Calculated properties

orthorhombic Cs4NiPdSbP3 (Imm2) was studied in r²SCAN, where its atomic volume equals 34 A^3/atom.
rhombohedral Pt3S2 (R-3m) was studied in r2SCAN+rVV10, where its G-modulus equals 32 GPa and its tensile modulus equals 75 GPa.
tetragonal MgSiN2 (P4_12_12) was studied in r²SCAN, where its highest piezoelectric coupling k² for thickness-longitudinal vibration equals 0.0 %, its maximum longitudinal piezoelectric strain coefficient equals 0.0 pC/N, its maximum longitudinal piezoelectric stress coefficient equals 0.00 C m⁻², its max. clamped-film piezoelectric constant e31,f equals 0.05 C m⁻², its maximum piezoelectric voltage constant g33 equals 0.0 mV m/N and its maximum energy harvesting figure of merit e31,f²/ε equals 0.0 GPa.
rhombohedral Ge13Te10S3 (R3) (temperature: 300, bands: hse06, carriers: holes, doping: 19) was studied in AMSET without the carriers' screening of phonons (r2SCAN's bands fitted to HSE06's, with spin-orbit coupling), where its ratio of POP to total scattering rate for holes in the pristine crystal at room temperature equals 66 %, its hole POP scattering rate at room temperature (undoped crystal) equals 25.7 per ps, its AMSET-predicted p-type electrical conductivity at a carrier density of 10¹⁹ cm⁻³ and T = 300 K equals 207 S/cm and its Seebeck coefficient calculated with AMSET at room temperature and a hole concentration of 10¹⁹ cm⁻³ equals 305 μV/K.
Within r2SCAN+rVV10, rhombohedral Rb8In27Sb19 (R3) is found to have a heat of formation of -0.3 eV atom⁻¹.
hexagonal Al4GeC4 (P6_3mc) was studied in r²SCAN, where its atomic volume equals 12 A^3/atom.
Within r²SCAN, LuHf3Be4Ge4 (Fmm2) is found to have a resistivity ρ at 300 K of 16 μΩ·cm.
Within r²SCAN, tetragonal Ni3PtZn4 (P4/mmm) is found to have an atomic volume of 12 A^3/atom.
Within r2SCAN, intrinsic part, bands filled at 300 K, monoclinic Pt5AsSe3 (Pc) is found to have an intrinsic spin Hall conductivity calculated with r²SCAN of 238 ħ/e S/cm and a collinear spin Hall conductivity from r2SCAN with spins parallel to the spin current of 433 ħ/e S/cm.
Within AMSET (on HSE06's bands), tetragonal ordered MgSn0.5Ge0.5Sb2 (I-4) (wavelength: 850, thickness: 1000, diameter: 20, bias: 1, gap: HSE06, bands: hse06) is found to have an electron mobility in the photodiode of 2528.3 cm2/V·s and a μp in the photodiode of 448.7 cm2/V·s.
Within r2SCAN's bands with HSE06's correction to the gap (with spin-orbit coupling), KBaYWO6 (F-43m) (temperature: 900, carriers: electrons, doping: 19) is found to have a calculated band gap in the presence of spin-orbit coupling of 3.92 eV.
trigonal LuPt2Ga2 (P-3m1) was studied in r²SCAN, where its heat of formation equals -0.9 eV atom⁻¹.
Within r2SCANh, sulvanite Cu3NbTe4 (P-43m) is found to have an ε(0) of 8.
SnGeTe2 (R3m) (temperature: 600, bands: hse06, carriers: holes, doping: 19) was studied in AMSET without the carriers' screening of phonons (r2SCAN's bands fitted to HSE06's, with spin-orbit coupling), where its hole POP scattering rate at 600 K (undoped crystal) equals 44.7 per ps and its Seebeck coefficient calculated with AMSET at 600 K and a hole concentration of 10¹⁹ cm⁻³ equals 295 μV/K.
Within r²SCAN, cubic Ra4Re6O19 (I23) is found to have an atomic volume of 15 A^3/atom.
Within r2SCAN+rVV10, Sm3Ni6Sb5 (Pmmn) is found to have a G-modulus of 39 GPa and a tensile modulus of 105 GPa.